Calculated properties

Calculations on Pt$_{4}$NiPd$_{3}$Si$_{4}$ (space group No. 121) with WC (remark: doubtful: it includes the strain energy of another functional's geometry) yield a formation energy referenced to the P4/nmm phases of PtNiSi and PtPdSi of 11.58 meV atom⁻¹.